crystal; space group; system; functional; remark; result
4H-SiC (P63mc) with Tl on 2.78% of the C sites (1.3×10²¹ cm⁻³); -; periodic array of neutral dopants, site beside 4 Si (hexagonal), at the undoped r2SCAN lattice, site symmetry 3m, no spin-orbit coupling; r2SCAN; "not checked against measurements; another form is close in energy, and other methods may prefer it"; "shift on doping of the lowest level into which the valence band edge splits (majority spin) -0.183 eV; spectral weight of the lowest level into which the valence band edge splits (majority spin) 81 %; shift on doping of the second-lowest level into which the valence band edge splits (majority spin) 2.003 eV; spectral weight of the second-lowest level into which the valence band edge splits (majority spin) 10 %"
the reaction Cu(acac)2* + H* → Cu(acac)* + Hacac* on Al/Cu-terminated θ-CuAl2(101); -; Hacac: acetylacetone (enol), acac: acetylacetonate; harmonic transition-state theory on r²SCAN+rVV10//rev-vdW-DF2; "the same calculation in rev-vdW-DF2 missed its lab check on barriers; the path may rise further; the barrier may be far too high, as the path may not begin at the reactant's lowest pose; only an estimate, as no saddle converged"; "log10 of the forward rate constant in s⁻¹ (200 °C, per site at unit coverages) -2.5; log10 of the forward rate constant in s⁻¹ (300 °C, per site at unit coverages) 0.2; log10 of the forward rate constant in s⁻¹ (400 °C, per site at unit coverages) 2.1; log10 of the backward rate constant in s⁻¹ (300 °C, per site at unit coverages) 7.4"
HfSiO4; I41/amd; Si on Hf's site next to Ti on Hf's site, charge -1, spin 1/2, about Cs symmetry, nucleus: Si with 4 O at 1.63 to 1.65 Å, 3.12 Å from the atom with the most spin; PBEsol on HSE06 geometries; -; net spin on the atom (in its Voronoi cell) 0.002 electrons
outward migration of hydrogen at Rh(100); -; the most weakly bound atom of an adsorbed layer of 10.4 H atoms/nm² (6 per cell), with the others left on the surface, from its most stable site 2.15 to 4.3 Å deep to that up to 2.15 Å deep; r²SCAN+rVV10 on rescaled rev-vdW-DF2 geometries; "not checked against measurements; the saddle leads to a state with another adatom moved"; overall barrier (without zero-point energy) 0.45 eV
Ge(100)-(2×1), with one H on each dimer atom; -; "band of the Ge-N stretch of N bonded to two C and Ge (mixed with the skeletal bend at N bonded to two C and Ge; the higher in wavenumber of 2 such; one mode per cell) at the reacting site after the step Ge-H* + Hf(NEtMe)4 → Ge-NEtMe* + HfH(NEtMe)3, 1.3 nm² cell"; PBEsol; the product may have lower forms; mean length of the stretching bonds 1.858 Å
orthorhombic titanium monosilicide (TiSi); No. 62; vacancy-mediated cadmium diffusion, on Si's site, paired with a vacancy of Si, axes b < c < a; r2SCAN; -; "Bader charge of Cd (at the transition state) -0.86 e; magnetic moment of Cd (at the transition state) 0 μB; relaxation volume (at the transition state) 14.9 Å³; shortest Cd-Si distance (at the transition state) 2.49 Å; shortest Cd-Ti distance (at the transition state) 2.63 Å"
hexagonal Ti₂AlN; No. 194; carbon trapped by the aluminum vacancy, C next to 3 Ti and 2 Al, including the vacancy's formation, C taken from CH4 with release of H2, removed Al referred to the pure element; r2SCAN; "not checked against measurements; a site further from the vacancy may bind it more"; "solution energy (without zero-point energy) 5.13 eV; solution energy (with zero-point energy) 4.53 eV"
perovskite BaZrO₃ with 1 La and 1 K co-substituted on the Ba site in 8 formula units; -; lowest arrangement found, stress-free, space group P-4m2; r²SCAN+rVV10; not checked against measurements; "mean bond length of Zr 2.099 Å; shortest bond of Zr 2.084 Å; effective coordination number of Zr 6; largest displacement of Zr from its ideal site 0.02 Å; largest displacement of O from its ideal site 0.36 Å"
reaction Cu(hfac)2(g) + 11 H2O2(g) → Cu(s) + 10 CO2(g) + 6 H2O(g) + 12 HF(g); -; hfac: hexafluoroacetylacetonate; ωB97M(2) with measured sublimation enthalpies; the same calculation in ωB97M-V missed its lab check; reaction enthalpy at 298 K -41.83 eV
4-atom Ni cluster on CH₃-terminated Si(111), with one CH₃ per top-layer Si atom; -; lowest form found, unreacted with the surface; PBEsol; "the same calculation in r2SCAN+rVV10 missed its lab check; an atom lies within the surface; may include a change of the surface itself; the lowest form lies wholly beneath the top layer; the flat form isn't level"; energy to detach one atom as an isolated adatom 0.56 eV
α-Ga2O3 (R-3c) with Mo on 6.25% of the Ga sites (2.6×10²¹ cm⁻³); -; periodic array of neutral dopants, at the undoped r2SCAN lattice, no spin-orbit coupling; HSE06 on r²SCAN geometries; "not checked against measurements; one dopant per cell can't show mixed charge states"; number of free carriers per dopant in the host's bands 0.00
wurtzite zinc monoxide; -; indium-vacancy pair (In_Zn–V_Zn), net spin 1 μB at charge 0 and 0 μB at charge -1; HISS; such values missed their lab check; emission width at 0 K (electron capture at charge 0) 0.49 eV
Ru(101̄0) with 1.1×10¹⁴ cm⁻² F adsorbed on the terrace; -; etch step *RuO2 + *F → RuO2F(g) (the Ru is an adatom, and takes F from the terrace), 0.92 nm² cell; rev-vdW-DF2//r²SCAN+rVV10; "not checked against measurements; its electronic state is in doubt; r2SCAN+rVV10's magnetism here may be an artefact; the open-shell product is less sure"; "reaction energy (to the separated products) 6.33 eV; desorption energy of the gaseous product 5.85 eV"
amorphous 1:1:4 indium-gallium-zinc oxide; -; "O atom (bonded to 2 In, 1 Ga and 1 Zn; 2.92 Å from the defect) at an O vacancy holding one H (charge +1; as H on metal; the missing O was bonded to 2 In and 2 Zn; nearest metals In at 1.9 Å, Zn at 2.0 Å, Zn at 2.2 Å, In at 3.0 Å and Ga at 3.0 Å)"; r2SCAN; "such values missed their lab check; a learned potential made the glass"; "quadrupole coupling C_Q of ¹⁷O -1.81 MHz; field-gradient asymmetry η 0.71"
amorphous 10:1:1 indium-gallium-zinc oxide; -; "In atom (with a share of the trapped electrons; neighbours O at 2.19, 2.23, 2.27 and 2.29 Å; nearest metal In at 3.10 Å; 3.23 Å from the defect) at interstitial H (charge -1; as a hydroxyl; nearest metals In at 2.7 Å, In at 2.8 Å, Zn at 2.9 Å, In at 3.2 Å and In at 3.3 Å)"; HSE06 ΔSCF on r²SCAN geometries; "not checked against measurements; a learned potential made the glass; it may ionize in a larger cell; metals trap two of the electrons, and in HSE06 such forms are almost never as stable as charge +1; without the cell's charged background, about 0.2 eV higher per unit of positive charge"; core-level In 3d binding-energy shift (relative to its element's mean in the defect-free film) -0.46 eV
reaction Ti(N(CH3)2)2Cl2* → Ti(N(CH3)2)2Cl* + Cl* on Si-terminated C54-TiSi2(111) precovered with 5.1 I per nm²; -; 1.36 nm² cell; optB88-vdW//rev-vdW-DF2; "the same calculation in rev-vdW-DF2 missed its lab check on clean surfaces' barriers; the barrier may be too high, as the path starts above the reactants' lowest state; the layer rearranges into a higher form than its reference, and a lower one may exist; any barrier to entering the layer is left out"; energy of the transition state relative to the gas-phase reactant -0.49 eV
the reaction TaCl5* → TaCl4* + Cl* on Si-terminated TaSi2(10-12) precovered with 11.8 Si per nm²; -; 1.53 nm² cell; optB88-vdW//rev-vdW-DF2; the same calculation in rev-vdW-DF2 missed its lab check on clean surfaces' barriers; "energy of the transition state relative to the gas-phase reactant -1.31 eV; energy of the transition state less that on the clean surface, both relative to the gas 0.08 eV"
wurtzite aluminium nitride; -; silicon-zinc pair (Si_Al–Zn_Al), charge +1, spin 1/2, about C1 symmetry, nucleus: Al with 4 N at 1.87 to 1.90 Å, 1.9 Å from the atom with the most spin; HSE06; -; "quadrupole coupling eQVzz/h of ²⁷Al 4.83 MHz; field-gradient asymmetry η 0.52; net spin on the atom (in its Voronoi cell) -0.003 electrons; net s spin on the atom (in its PAW sphere) -0.003 electrons; net p spin on the atom (in its PAW sphere) -0.004 electrons; net d spin on the atom (in its PAW sphere) 0.003 electrons"
adsorbate-free Ta (110) facet; -; "C atom (in CH3In; bonded to 3 H and In) of reacted InMe3 (split into CH3In (on Ta) and 2 × CH3 (on Ta)), coverage 0.81 per nm²"; RPBE ΔSCF on r²SCAN+rVV10 geometries; "not checked against measurements; other products may be lower; a charge-transfer final state, so the main line may lie higher"; core-level C 1s binding-energy shift (relative to C bonded to 3 H and In in gaseous InMe3, after adding the adsorbate-free surface's work function) -0.93 eV
the reaction SiH3CH3* → CH3* + SiH3* on Si-terminated CoSi2(111) precovered with 3.4 (EtCp) per nm²; -; 1.49 nm² cell; harmonic transition-state theory on rev-vdW-DF2; "this method missed its lab check on clean surfaces' barriers; the layer has a lower arrangement that the search missed; only an estimate, as no saddle converged"; "log10 of the forward rate constant in s⁻¹ (200 °C) -22.3; log10 of the forward rate constant in s⁻¹ (300 °C) -16.3; log10 of the forward rate constant in s⁻¹ (400 °C) -12.1; log10 of the reaction probability per collision from the gas (300 °C, if the layer doesn't block it) -28.7"
WCl₅ adsorbed on aminated monoclinic HfO₂(001), with 3.8 bridging NH₂ and 3.8 bridging OH per nm²; -; coverage 0.95 per nm², intact; ωB97M-V//r²SCAN+rVV10; "not checked against measurements; partly dissociated, with a bond stretched by over 18%; the surface is metastable, as it has a lower form"; adsorption energy (negative if bound) -2.31 eV
cubic yttrium(III) oxide; -; zirconium-hydrogen pair (Zr_Y–Hᵢ), charge 0, C1 symmetry, local vibrational mode: the highest of 3; r2SCAN; -; "share of the mode's kinetic energy (on the defect's H) 0.98; angle of the motion from a ⟨110⟩ direction (for the defect's H) 10 degrees"
gaseous CH2CCHCHCHCCH; -; -; PBE0-D3(BJ); -; "shortest C-H distance 1.060 Å; longest C-H distance 1.09 Å; shortest C-C distance 1.200 Å; longest C-C distance 1.44 Å"
decomposition of MoF₆* to MoF₅* + F* over silicon-terminated tetragonal MoSi₂(112) with preadsorbed chlorine (6.5 atoms/nm²); -; 1.24 nm² cell; rev-vdW-DF2; "this method missed its lab check on clean surfaces' barriers; the surface itself rearranges; the layer rearranges into a higher form than its reference, and a lower one may exist; may include a further rebuilding of the surface"; activation barrier from the adsorbed reactant 0.20 eV
Ir; Fm-3m; randomly placed Hf atoms on Ir sites, 12.0 per 100 lattice sites, atoms at rest, averaged over directions; r²SCAN + Kubo-Greenwood on PBEsol geometries; spin-orbit coupling, which is left out, would probably raise it; "residual resistivity 46.4 μΩ cm; residual resistivity per defect concentration 3.9 μΩ cm per % of sites"
4H-SiC; P63mc; B on C's site next to Si on C's site, 4H polytype, charge +1, on the C site with 4 Si at 1.89 Å, atom: B with 4 Si at 1.92 to 2.12 Å, part of the defect; r²SCAN ΔSCF; "such values missed their lab check, which had only other elements; less sure, as charge may have moved towards the hole"; "core-level B 1s binding-energy shift (relative to B on Si's site at charge -1) -1.45 eV; final-state (screening) part of the B 1s shift (relative to B on Si's site at charge -1) -0.59 eV"
solid FeRu2(CO)12; -; molecular crystal, space group Aea2, 4 formula units per primitive cell; PBE0-D4//rev-vdW-DF2; "the same calculation in rev-vdW-DF2 missed its lab check on differences between like compounds; melting and decomposition are ignored; this method overstates metal-organics' vapor pressures, on average over tenfold; a very soft mode may overstate the entropy and pressure"; "log10 of the vapor pressure in Pa (0 °C) 0.4; log10 of the vapor pressure in Pa (25 °C) 1.9; log10 of the vapor pressure in Pa (50 °C) 3.2; log10 of the vapor pressure in Pa (100 °C) 5.3; sublimation temperature at a vapor pressure of 1 Torr 302 K"
galena (lead sulphide); No. 225; interstitial oxygen atom (Oᵢ), with the pure elements as reservoirs; HSE06; "a lower state may be missing; not checked against measurements"; "formation energy with Fermi level in mid gap -0.17 eV; most stable charge with Fermi level in mid gap -2 e; formation energy with Fermi level at valence band top (charge 0) -0.04 eV; formation energy with Fermi level at valence band top (charge -2) 0.64 eV"
amorphous 1:4:1 indium-gallium-zinc oxide; -; "O atom (neighbours Ga at 1.85 Å (which has 5 O), Ga at 2.00 Å (6 O), In at 2.13 Å (6 O); 2.84 Å from the defect) at interstitial H (charge -1; as H on metal; nearest metals Ga at 1.5 Å, Ga at 2.6 Å, Ga at 2.6 Å, In at 2.9 Å and Zn at 3.2 Å)"; HSE06 on r²SCAN geometries; "such values missed their lab check; a learned potential made the glass; usually not the lowest form at this charge; includes a lasting rearrangement of the glass"; "quadrupole coupling C_Q of ¹⁷O 4.63 MHz; field-gradient asymmetry η 0.89"
amorphous ternary oxide containing gallium and zinc in a mole ratio of 1 to 2; -; "Ga atom (neighbours O at 1.80, 1.84, 1.85 and 1.85 Å; nearest metal Ga at 3.09 Å), defect-free, quenched sample 7"; r²SCAN ΔSCF; "not checked against measurements; a learned potential made the glass"; core-level Ga 2p binding-energy shift (relative to its element's mean in the defect-free film) -0.08 eV
N on O's site near the interface of SiO2 on Si(001); -; 1.3 Å into the amorphous SiO2 from interface 2, at a site bonded to 2 Si; HSE06; "one site in one model; includes a wider rearrangement of the stack; this method missed its lab check"; effective correlation energy U (charge 0) 0.10 eV
wurtzite beryllium monoxide; -; diffusion of interstitial copper, path: the lowest for long-range travel within one plane, charge 0; r2SCAN; "a rival form or path lies close; the supercell may bias an open shell's anisotropy; not checked against measurements"; "slope of the migration barrier with tensile biaxial strain in the (001) plane 34 meV/%; slope of the migration barrier with tensile strain under uniaxial stress along [100] (minimum over orientations) 9 meV/%; slope of the migration barrier with tensile strain under uniaxial stress along [100] (maximum over orientations) 14 meV/%"